Calculated properties

ωB97M-V//ωB97X-D3(BJ) gives the gas-phase dissociative ionization e⁻ + P(OH)3 → P(OH)2 + OH⁺ + 2 e⁻ (remark: not checked against measurements) a thermochemical threshold E_th(0 K) of 17.50 eV.

ωB97M-V//ωB97X-D3(BJ) predicts that the gas-phase dissociative ionization e⁻ + SnMe(NH2)2 → Sn(NH2)2 + CH3⁺ + 2 e⁻ (remark: not checked against measurements) has a thermochemical threshold E_th(0 K) of 10.59 eV.

r²SCAN-D4//ωB97X-D3(BJ) predicts that the gas-phase ion-pair formation e⁻ + HfF(NMe2)2 → Hf(NMe2)2⁺ + F⁻ + e⁻ (remark: not checked against measurements) has a thermochemical threshold E_th(0 K) of 9.28 eV.

r²SCAN-D4//ωB97X-D3(BJ) predicts that the gas-phase dissociative ionization e⁻ + SiH3(CF3) → SiH3⁺ + CF3 + 2 e⁻ (remark: not checked against measurements) has a thermochemical threshold E_th(0 K) of 11.64 eV.

CCSD(T)//ωB97X-D3(BJ) gives the gas-phase dissociative electron attachment e⁻ + Ir(CO)(NH3) → Ir(NH3)⁻ (as loosely held pieces) + CO (remark: not checked against measurements) a thermochemical threshold E_th(0 K) of 2.55 eV.

B2GP-PLYP-D3(BJ)//ωB97X-D3(BJ) gives the gas-phase ion-pair formation e⁻ + AsH(iPr) → As(iPr)⁺ + H⁻ + e⁻ (remark: not checked against measurements) a thermochemical threshold E_th(0 K) of 10.25 eV.

r²SCAN-D4//ωB97X-D3(BJ) gives the gas-phase dissociative ionization e⁻ + SnMe2F → SnMe2⁺ + F + 2 e⁻ (remark: not checked against measurements) a thermochemical threshold E_th(0 K) of 11.77 eV.

B2GP-PLYP-D3(BJ)//ωB97X-D3(BJ) gives the gas-phase ion-pair process e⁻ + TiCl(NH2)3 → TiCl(NH2)2⁺ + NH2⁻ + e⁻ (remark: not checked against measurements) a thermochemical threshold E_th(0 K) of 10.09 eV.

B2GP-PLYP-D3(BJ)//ωB97X-D3(BJ) gives the electron-attachment-induced cleavage of vapor-phase HfF4(C2H4) into neutral HfF3(C2H4) and the atomic fluorine anion (remark: not checked against measurements) a thermochemical threshold E_th(0 K) of 2.78 eV.

B2GP-PLYP-D3(BJ)//ωB97X-D3(BJ) gives the electron-attachment-induced cleavage of vapor-phase IrBr(CO)2 into neutral Ir(CO)2 and the atomic bromine anion (remark: not checked against measurements) a thermochemical threshold E_th(0 K) of 0.26 eV.

PBE0-D3(BJ)//ωB97X-D3(BJ) gives the gas-phase dissociative electron attachment e⁻ + MoCl2(OMe) → MoCl(OMe)⁻ + Cl (remark: not checked against measurements) a thermochemical threshold E_th(0 K) of 2.75 eV.

ωB97M-V//ωB97X-D3(BJ) predicts that the gas-phase dissociative electron attachment e⁻ + Mo(NtBu)2Me2 → Mo(NtBu)Me2⁻ + NtBu (remark: not checked against measurements; a ground state's spin is unsure) has a thermochemical threshold E_th(0 K) of 4.12 eV.

B2GP-PLYP-D3(BJ)//ωB97X-D3(BJ) gives the gas-phase ion-pair formation e⁻ + SiMeBr3 → SiMeBr2⁺ + Br⁻ + e⁻ (remark: not checked against measurements) a thermochemical threshold E_th(0 K) of 7.78 eV.

ωB97M-V//ωB97X-D3(BJ) gives the electron-attachment-induced cleavage of vapor-phase PbI4 into neutral PbI3 and the atomic iodine anion (remark: not checked against measurements) a thermochemical threshold E_th(0 K) of -1.41 eV.

r²SCAN-D4//ωB97X-D3(BJ) predicts that the electron-impact fragmentation of ZrOBr2 gas into the cation ZrBr2⁺ and the atomic anion O⁻ (remark: not checked against measurements) has a thermochemical threshold E_th(0 K) of 13.19 eV.

PBE0-D3(BJ)//ωB97X-D3(BJ) predicts that the electron-attachment-induced fragmentation of vapor-phase IrO2H2 into Ir(O)H2⁻ and neutral O (remark: not checked against measurements) has a thermochemical threshold E_th(0 K) of 2.68 eV.